DFT results

Q: What does DFT-PBEsol give for Zr2AlN MAX phase?
A: The V/N is 16.1 Å3/atom.

Q: What does DFT (r2SCAN) give for MnFeAl in P-3m1 (no spin)?
A: The V/N is 11.1 Å3/atom.